Calculated properties

We ran r2SCAN+rVV10 on the etch step (*O)3SiH + HF(g) + HF(g) → (*O)3SiF + HF(g) + H2(g) (HF replacing H, with a second HF as the proton's relay) on α-cristobalite SiO2(101) with 4.9 Si-H per nm² (1.63 nm² cell) and found that its Si-F distance at the transition state (a bond that the reaction forms) is 1.86 Å, its F-H distance at the transition state (a bond that the reaction forms) is 1.13 Å, its H-H distance at the transition state (a bond that the reaction forms) is 0.95 Å, its F-H distance at the transition state (a bond that the reaction breaks, shorter of two) is 1.16 Å, its F-H distance at the transition state (a bond that the reaction breaks, longer of two) is 1.21 Å and its scissile Si–H bond length in the transition structure is 1.65 Å. When the etch step (*N)SiF3 + HF(g) → *NH + SiF4(g) (HF breaking the last Si-N back bond; once the site has reacted with 2 HF; the site also has a dative bond to *NH2) on amorphous Si3N4 with 4.3 NH2 and 4.3 NH per nm² (at the Si that starts bonded to F at 1.61, F at 1.61, F at 1.63, N at 1.73 and N at 2.15 Å, whose 1.73 Å bond breaks, 1.16 nm² cell) is calculated with r2SCAN+rVV10 (remark: one patch of a glass that a learned potential made; one site of one small amorphous model; the saddle covers only part of the step; the surface is metastable, as it has a lower form), the Si-F distance at the transition state (a bond that the reaction forms) is 2.13 Å, the N-H distance at the transition state (a bond that the reaction forms) is 1.43 Å, the scissile F–H bond length in the transition structure is 1.08 Å, the Si-N distance at the transition state (a bond that the reaction breaks, shorter of two) is 1.90 Å, the Si-N distance at the transition state (a bond that the reaction breaks, longer of two) is 2.01 Å and the transition-state imaginary frequency ν‡ (lower limit) is 526 cm-1. When the etch step (*Si)SiH3 + HF(g) + H2O(g) → *SiH + H2O(g) + SiH3F(g) (HF breaking the last Si-Si back bond, with H2O as the proton's relay) on H-Si(111) surface with each top Si atom singly terminated (1.15 nm² cell) is calculated with r2SCAN+rVV10, the Si-F distance at the transition state (a bond that the reaction forms) is 1.72 Å, the O-H distance at the transition state (a bond that the reaction forms) is 1.05 Å, the Si-H distance at the transition state (a bond that the reaction forms) is 3.73 Å, the scissile F–H bond length in the transition structure is 1.39 Å, the scissile O–H bond length in the transition structure is 1.01 Å and the TS bond distance of the Si–Si bond cleaved in the reaction is 2.71 Å. When the etch step (*Ge)(*GeH)(*Si)SiH + HF(g) → (*GeH)(*Si)SiHF + *GeH (HF breaking the Si-Ge back bond) on hydrogen-passivated Si0.5Ge0.5(100)-2×1 surface with a single H bonded to every dimer atom (at the Si that starts bonded to H at 1.49, Si at 2.36, Ge at 2.40 and Ge at 2.45 Å, whose 2.40 Å bond breaks, 1.22 nm² cell) is calculated with r2SCAN+rVV10 (remark: one random arrangement of the alloy), the Si-F distance at the transition state (a bond that the reaction forms) is 1.94 Å, the Ge-H distance at the transition state (a bond that the reaction forms) is 1.86 Å, the scissile F–H bond length in the transition structure is 1.11 Å, the scissile Si–Ge bond length in the transition structure is 2.84 Å and the transition-state imaginary frequency ν‡ (lower limit) is 639 cm-1.